compound  space group  method  result
LaPd₂GaGe  P4/nmm  r²SCAN  plasma frequency 4.67 eV; root-mean-square Fermi velocity 5.00 ×10⁵ m/s; bulk resistivity × electron mean free path 12.0 ×10⁻¹⁶ Ω m²; ħω_p,min 3.95 eV; maximum Drude plasma frequency 4.99 eV; resistivity × MFP along the best axis 10.3 ×10⁻¹⁶ Ω m²
PtAuInTe₃  Cmcm  r²SCAN+rVV10  plasma frequency 3.95 eV; root-mean-square Fermi velocity 6.90 ×10⁵ m/s; bulk resistivity × electron mean free path 23.8 ×10⁻¹⁶ Ω m²; ħω_p,min 3.52 eV; maximum Drude plasma frequency 4.47 eV; resistivity × MFP along the best axis 22.4 ×10⁻¹⁶ Ω m²
La2Pd4Ga5  Fmmm  r²SCAN  plasma frequency 3.83 eV; root-mean-square Fermi velocity 5.77 ×10⁵ m/s; bulk resistivity × electron mean free path 20.3 ×10⁻¹⁶ Ω m²; ħω_p,min 2.61 eV; maximum Drude plasma frequency 4.37 eV; resistivity × MFP along the best axis 16.5 ×10⁻¹⁶ Ω m²
La₄P₃  I-43d  r²SCAN+rVV10  plasma frequency 2.32 eV; root-mean-square Fermi velocity 2.26 ×10⁵ m/s; bulk resistivity × electron mean free path 21.6 ×10⁻¹⁶ Ω m²
MnPtGa  P-62m  r²SCAN  plasma frequency 4.17 eV; root-mean-square Fermi velocity 4.92 ×10⁵ m/s; bulk resistivity × electron mean free path 17.1 ×10⁻¹⁶ Ω m²; ħω_p,min 4.06 eV; maximum Drude plasma frequency 4.22 eV; resistivity × MFP along the best axis 14.7 ×10⁻¹⁶ Ω m²
NdNi₄Cd  F-43m  r²SCAN  plasma frequency 3.20 eV; root-mean-square Fermi velocity 3.62 ×10⁵ m/s; bulk resistivity × electron mean free path 18.1 ×10⁻¹⁶ Ω m²; current spin polarisation P -31 %
Ni₄GeP  Pnma  r²SCAN  plasma frequency 3.63 eV; root-mean-square Fermi velocity 3.75 ×10⁵ m/s; bulk resistivity × electron mean free path 16.2 ×10⁻¹⁶ Ω m²; ħω_p,min 3.12 eV; maximum Drude plasma frequency 4.04 eV; resistivity × MFP along the best axis 12.0 ×10⁻¹⁶ Ω m²
CaRh₃As₂  C2/m  r²SCAN  plasma frequency 2.43 eV; root-mean-square Fermi velocity 3.18 ×10⁵ m/s; bulk resistivity × electron mean free path 27.9 ×10⁻¹⁶ Ω m²; ħω_p,min 1.25 eV; maximum Drude plasma frequency 3.20 eV; resistivity × MFP along the best axis 15.6 ×10⁻¹⁶ Ω m²
Au₄Ga₃  I4/mmm  r²SCAN  plasma frequency 5.76 eV; root-mean-square Fermi velocity 10.2 ×10⁵ m/s; bulk resistivity × electron mean free path 16.1 ×10⁻¹⁶ Ω m²; ħω_p,min 3.93 eV; maximum Drude plasma frequency 6.49 eV; resistivity × MFP along the best axis 13.0 ×10⁻¹⁶ Ω m²
CaLaSeS  R3m  r²SCAN+rVV10  plasma frequency 3.77 eV; root-mean-square Fermi velocity 5.79 ×10⁵ m/s; bulk resistivity × electron mean free path 20.8 ×10⁻¹⁶ Ω m²; ħω_p,min 3.29 eV; maximum Drude plasma frequency 4.00 eV; resistivity × MFP along the best axis 18.9 ×10⁻¹⁶ Ω m²
ScZrFe10  Pmmm  r²SCAN  plasma frequency 4.24 eV; root-mean-square Fermi velocity 4.40 ×10⁵ m/s; bulk resistivity × electron mean free path 13.6 ×10⁻¹⁶ Ω m²; ħω_p,min 3.85 eV; maximum Drude plasma frequency 4.72 eV; resistivity × MFP along the best axis 10.4 ×10⁻¹⁶ Ω m²
La₃Rh₂Si₃  Cmcm  r²SCAN  plasma frequency 2.13 eV; root-mean-square Fermi velocity 2.42 ×10⁵ m/s; bulk resistivity × electron mean free path 29.0 ×10⁻¹⁶ Ω m²; ħω_p,min 1.70 eV; maximum Drude plasma frequency 2.70 eV; resistivity × MFP along the best axis 18.9 ×10⁻¹⁶ Ω m²
Ni₂BeSi₂  P-3m1  r²SCAN  plasma frequency 5.27 eV; root-mean-square Fermi velocity 7.46 ×10⁵ m/s; bulk resistivity × electron mean free path 13.5 ×10⁻¹⁶ Ω m²; ħω_p,min 5.21 eV; maximum Drude plasma frequency 5.38 eV; resistivity × MFP along the best axis 12.6 ×10⁻¹⁶ Ω m²
La₂Mg₄FePt  Amm2  r²SCAN  plasma frequency 2.64 eV; root-mean-square Fermi velocity 3.55 ×10⁵ m/s; bulk resistivity × electron mean free path 28.0 ×10⁻¹⁶ Ω m²; ħω_p,min 1.97 eV; maximum Drude plasma frequency 3.32 eV; resistivity × MFP along the best axis 19.3 ×10⁻¹⁶ Ω m²
La₂ScIr₄Ga₃  P-4m2  r²SCAN  plasma frequency 3.14 eV; root-mean-square Fermi velocity 3.65 ×10⁵ m/s; bulk resistivity × electron mean free path 19.3 ×10⁻¹⁶ Ω m²; ħω_p,min 2.96 eV; maximum Drude plasma frequency 3.48 eV; resistivity × MFP along the best axis 17.0 ×10⁻¹⁶ Ω m²
Y₅AsS₄  Immm  r²SCAN  plasma frequency 5.60 eV; root-mean-square Fermi velocity 7.98 ×10⁵ m/s; bulk resistivity × electron mean free path 13.1 ×10⁻¹⁶ Ω m²; ħω_p,min 5.05 eV; maximum Drude plasma frequency 6.16 eV; resistivity × MFP along the best axis 11.2 ×10⁻¹⁶ Ω m²